First-principles data

When MgCaF4 [C2/c, #15] is calculated with DFT-r2SCAN, the Ca a-axis RMS displacement at 298 K is 0.083 Å, the Ca rms displacement from equilibrium along b, ⟨u_b²⟩^(1/2), at 298 K is 0.081 Å, the u_rms,∥c(Ca, 298 K) is 0.085 Å, the Mg a-axis RMS displacement at 298 K is 0.079 Å, the Mg rms displacement from equilibrium along b, ⟨u_b²⟩^(1/2), at 298 K is 0.088 Å and the u_rms,∥c(Mg, 298 K) is 0.075 Å.
When Li2VSiO5 [P4/nmm] is calculated with r²SCAN+U, the energy above the hull (EAH) is 0.0 meV atom⁻¹ and the ρ_calc is 3.21 g/cm^3.
We ran DFT-r2SCAN on SrGa2O4 [P21/c] and found that its highest phonon frequency ω_max is 804 cm⁻¹, its frequency of the highest longitudinal optical (LO) mode at the Γ point is 804 cm⁻¹, its centroid of the phonon DOS is 345 cm⁻¹, its θ_D (from mean phonon frequency) is 662 K, its largest phonon band gap is 55 cm⁻¹ and its ZPVE is 64.2 meV atom⁻¹.
We ran DFT-r2SCAN on Zr5Sc2O13 [R3, #146] and found that its clamped-ion dielectric permittivity ε(∞) is 4.87, its ionic contribution to the dielectric constant is 25.1, its refraction index is 2.21, its optical anisotropy Δn is 0.009, its optical reflectivity at photon energies below E_g is 0.142 and its electronic polarizability volume is 30.9 Å³ per formula unit.
We ran DFT-r2SCAN on Os4Zr11 [Fm-3m, #225] (remark: without LO-TO splitting) and found that its highest Γ-point phonon frequency is 233 cm⁻¹.
We ran r²SCAN+U on LiCrW2O8 [C2/c] and found that its Li-projected ⟨ω_ph⟩ is 287 cm⁻¹, its Cr-projected ⟨ω_ph⟩ is 309 cm⁻¹, its W-projected ⟨ω_ph⟩ is 197 cm⁻¹ and its O-projected ⟨ω_ph⟩ is 490 cm⁻¹.
When Sn2Zn2Sb3P [C2, #5] (600 K) is calculated with r²SCAN+rVV10, the phonon frequency below which 50% of the heat is carried for a grain size of 100 nm is 45 cm⁻¹ and the phonon frequency below which 90% of the heat is carried for a grain size of 100 nm is 97 cm⁻¹.
We ran r²SCAN+U on Bi3MnO7 [Pm] and found that its magnetization M is 0.00 μ_B/atom.
We ran HSE06 + SOC on free holes in Sn2PtFeNb2 [I-42d, #122] and found that its maximum PF/τ at room temperature is 18 ×10¹⁰ W/(m K² s), its maximum PF/τ at 600 K is 43 ×10¹⁰ W/(m K² s) and its maximum PF/τ at 900 K is 67 ×10¹⁰ W/(m K² s).
We ran DFT-r2SCAN on the Zn 2p core level of Rh2Zn11 [I-43m] (reference: zinc, in space group 194) and found that its binding energy E_B (E_F = 0) is 1021.43 eV, its core-level binding energy shift is -0.37 eV, its ΔBE (initial-state contribution) is -0.38 eV and its screening correction to the initial-state core-level shift is 0.02 eV.
We ran DFT-r2SCAN on Na2PtF6 [P321] and found that its clamped-ion dielectric permittivity ε(∞) is 2.16, its ionic contribution to the dielectric constant is 2.43, its refraction index is 1.47, its optical anisotropy Δn is 0.028, its optical reflectivity at photon energies below E_g is 0.036 and its electronic polarizability volume is 8.49 Å³ per formula unit. Measurements on Na2PtF6 (P321) find a refractive index of 1.448 (single crystal, least principal value).
When CuAsTe3 [Cmc2_1, #36] is calculated with r²SCAN+rVV10, the mean force-constant self-term for Cu is 78 N/m, the mean force-constant self-term for As is 55 N/m and the mean force-constant self-term for Te is 95 N/m.
When Cu2SrBaO4 [Amm2, #38] is calculated with DFT-r2SCAN, the Cu a-axis RMS displacement at 298 K is 0.070 Å, the Cu rms displacement from equilibrium along b, ⟨u_b²⟩^(1/2), at 298 K is 0.102 Å, the u_rms,∥c(Cu, 298 K) is 0.070 Å, the O a-axis RMS displacement at 298 K is 0.088 Å, the O rms displacement from equilibrium along b, ⟨u_b²⟩^(1/2), at 298 K is 0.127 Å and the u_rms,∥c(O, 298 K) is 0.079 Å.
We ran DFT-r2SCAN on WNa3O4Cl [P4/nmm, #129] and found that its frequency of the highest polar LO mode is 911 cm⁻¹.
We ran r²SCAN+rVV10 on DyRbS2 [R-3m, #166] (600 K) and found that its cubic-to-harmonic force ratio in percent at classical thermal displacements is 28, its 4ph percentage of the scattering rate of heat-carrying modes is 18 and its coherence contribution to lattice thermal conductivity in percent is 5.
We ran DFT-r2SCAN on SrTi4P6O24 [R-3, #148] (300 K) and found that its lattice thermal conductivity κ_L of an individual 100 nm crystallite along the a axis is 1.3 W m-1 K-1, its κ_L ∥ b (within one 100 nm grain) is 1.3 W m-1 K-1 and its lattice contribution to the thermal conductivity along c within one grain of size 100 nm is 1.5 W m-1 K-1.
We ran DFT-r2SCAN on HfBaN2 [P4/nmm, #129] (600 K) and found that its median mean free path of heat-carrying phonons is 5.2 nm, its median speed of heat-carrying phonons is 2.3 km/s and its median lifetime of the phonons responsible for heat conduction is 2.9 ps.
We ran PBEsol + SOC on NiSbSe [P213] and found that its phonon cutoff energy is 28 meV.
When double perovskite RuYSr2O6 is calculated with DFT-r2SCAN, the vibrational Helmholtz free energy at 50 K is 57 meV atom⁻¹, the vibrational Helmholtz free energy at 100 K is 55 meV atom⁻¹, the vibrational Helmholtz free energy at 200 K is 44 meV atom⁻¹, the vibrational Helmholtz free energy at 298 K is 24 meV atom⁻¹, the vibrational Helmholtz free energy at 600 K is -73 meV atom⁻¹ and the vibrational Helmholtz free energy at 1000 K is -259 meV atom⁻¹.
We ran r²SCAN+rVV10 on C7H3KN2O6 [C2/c, #15] (remark: without LO-TO splitting) and found that its highest Γ-point phonon frequency is 3219 cm⁻¹.
When RbMgCO3F [P-62m, #189] is calculated with DFT-HSE06, the clamped-ion dielectric permittivity ε(∞) is 2.30, the refraction index is 1.52, the optical anisotropy Δn is 0.117, the optical reflectivity at photon energies below E_g is 0.042 and the electronic polarizability volume is 6.66 Å³ per formula unit.
When CaCu2GeS4 [I-42m] is calculated with DFT-r2SCAN, the total (electronic + ionic) dielectric constant is 9.9.
We ran r²SCAN+rVV10 on YSbSe3 [P2_1/m, #11] and found that its vibrational Helmholtz free energy at 50 K is 23 meV atom⁻¹, its vibrational Helmholtz free energy at 100 K is 17 meV atom⁻¹, its vibrational Helmholtz free energy at 200 K is -8 meV atom⁻¹, its vibrational Helmholtz free energy at 298 K is -44 meV atom⁻¹, its vibrational Helmholtz free energy at 600 K is -199 meV atom⁻¹ and its vibrational Helmholtz free energy at 1000 K is -464 meV atom⁻¹.
When sulvanite-type TaCu3S4 is calculated with DFT-r2SCAN, the mean force-constant self-term for Cu is 74 N/m, the mean force-constant self-term for Ta is 451 N/m and the mean force-constant self-term for S is 163 N/m.